Calculated properties

r²SCAN run on Si: the Si(001) surface with 1 B and 3 Ge added, and 1 Si removed, structure e29851 finished: E_rel (start = 0) = -1.12 eV
PBEsol run on InP: InP with 2 N added, and 2 In and 1 P removed, structure 57aeab finished: E_rel (start = 0) = -1.96 eV